Calculated properties

Compound	Case	Theory	Remark	ΔE_ads for the molecularly adsorbed state (negative = stable) [eV]
clean copper (111) surface	SiH4 adsorbed, 0.88 nm² surface unit cell	rev-vdW-DF2//r2SCAN+rVV10	this method missed its lab check on desorption	-0.22
pristine (100) surface of TiN	butylamine adsorbed, 1.16 nm² surface unit cell	RPBE//r2SCAN+rVV10	not checked against measurements	-0.04
amorphous Si3N4 with 4.3 NH2 and 4.3 NH per nm²	tetrakis(ethylmethylamido)hafnium adsorbed on a full inhibitor layer of acetylacetone (enol) (bound by Hacac + NH2* → C5H7O2* + NH3; 3.4 per nm²), 1.16 nm² cell	optB88-vdW//r2SCAN+rVV10	not checked against measurements; one patch of a glass that a learned potential made; the slab has a lower form	-1.11
amorphous Ta2O5 film surface with an areal OH density of 4.7/nm²	bis(ethylcyclopentadienyl)ruthenium adsorbed on a full inhibitor layer of acetic acid (bound by AcOH + OH* → C2H3O2* + H2O; 3.9 per nm²), 1.27 nm² surface unit cell	r2SCAN+rVV10	not checked against measurements; one patch of a glass that a learned potential made; the slab has a lower form	-0.84
amorphous SiO2 film surface with an areal OH density of 4.1/nm²	MoCl5 adsorbed on a full inhibitor layer of butyltrihydroxysilane (bound by Si(nBu)(OH)3 + H* → SiC4H11O2* + H2O; 2.8 per nm²), 1.45 nm² surface unit cell	r2SCAN+rVV10	not checked against measurements; one patch of a glass that a learned potential made; the slab has a lower form	-1.09
bare W(110)	HfI4 adsorbed on a full inhibitor layer of (dimethylamino)trimethylsilane (bound by SiMe3(NMe2) → SiC5H14N* + ½ H2; 2.0 per nm²), 1.48 nm² cell	optB88-vdW//r2SCAN+rVV10	not checked against measurements; it binds more strongly between the inhibitors	-0.63
clean molybdenum (110) surface	bis(diethylamino)silane adsorbed on a full inhibitor layer of butanethiol (bound by BuSH → C4H9S* + ½ H2; 5.9 per nm²), 1.54 nm² surface unit cell	rev-vdW-DF2//r2SCAN+rVV10	not checked against measurements	-0.46
OH-covered Cu2O(100) (5.6 bridging OH per nm²), a model for native Cu oxide	tetrakis(dimethylamido)hafnium adsorbed on a full inhibitor layer of acetylacetone (enol) (bound by Hacac + OH* → C5H7O2* + H2O; 2.8 per nm²), 1.43 nm² surface unit cell	r2SCAN+rVV10	not checked against measurements	-0.62
bare Ru(0001)	1-hexyne adsorbed, 1.01 nm² cell	r2SCAN+rVV10	-	-3.71
hydroxylated monoclinic ZrO2(-111) facet bearing 4.5 bridging OH groups per square nanometer	methoxo(methyl)bis(methylcyclopentadienyl)hafnium adsorbed, 1.33 nm² surface unit cell	ωB97M-V//r2SCAN+rVV10	not checked against measurements; includes a rearrangement of the surface	-1.85
pristine (110) surface of NiAl	MoCl5 adsorbed on a full inhibitor layer of aniline (bound by aniline → C6H6N* + ½ H2; 4.3 per nm²), less one molecule per cell,, 0.92 nm² surface unit cell	r2SCAN+rVV10	not checked against measurements; the inhibitors move aside, over an unknown barrier	-2.65
amorphous TiO2 film surface with an areal OH density of 4.1/nm²	tetrakis(dimethylamido)titanium adsorbed on a full inhibitor layer of (dimethylamino)trimethylsilane (bound by SiMe3(NMe2) + H* → SiC3H9* + C2H7N; 3.4 per nm²), less one molecule per cell,, 1.46 nm² surface unit cell	optB88-vdW//r2SCAN+rVV10	not checked against measurements; one patch of a glass that a learned potential made	-1.08
amorphous Al2O3 film surface with an areal OH density of 7.2/nm²	MoCl5 adsorbed on a full inhibitor layer of acetic acid (bound by AcOH + OH* → C2H3O2* + H2O; 5.4 per nm²), 1.11 nm² surface unit cell	optB88-vdW//r2SCAN+rVV10	not checked against measurements; one patch of a glass that a learned potential made; the reference layer relaxed to a lower form; the slab has a lower form	-1.24
amorphous HfO2 film surface with an areal OH density of 6.7/nm²	tricarbonyl(2,3-dimethylbutadiene)ruthenium adsorbed, 1.19 nm² surface unit cell	rev-vdW-DF2//r2SCAN+rVV10	not checked against measurements; one patch of a glass that a learned potential made	-0.86
clean platinum (111) surface	butanal adsorbed, 1.07 nm² surface unit cell	optB88-vdW//r2SCAN+rVV10	not checked against measurements; its electronic state is in doubt	-0.68
AlN(0001) fully covered by NH2 and NH3 in a 3:1 ratio, one per top Al site	MoO2Cl2 adsorbed, 1.00 nm² surface unit cell	optB88-vdW//r2SCAN+rVV10	not checked against measurements; includes a surface proton's move; the polar slab has an unscreened field	-0.75